First-principles data

When monoclinic PtHfSr₂O₆ [No. 12] is calculated with GAM, the calculated smallest valence-to-conduction band gap at the same k-point is 1.811 eV.
We ran DFT (LDA) on HfS2 [Fd-3m] and found that its calculated smallest valence-to-conduction band gap at the same k-point is 0.464 eV.
We ran optB86b-vdW on monoclinic strontium dialuminate [No. 15] (-2% uniaxial strain parallel to [010]) and found that its calculated smallest valence-to-conduction band gap at the same k-point is 3.968 eV. When SrAl4O7 (C2/c) is measured, the optical gap is 5.11 eV (powder, doped with 15% Dy3+, combustion synthesis, UV absorption).
We ran evGW@r2SCAN on orthorhombic Sr₅BaSi₂O₁₀ [No. 42] (under biaxial strain of -2.4% in the (001) plane) and found that its calculated smallest valence-to-conduction band gap at the same k-point is 6.165 eV.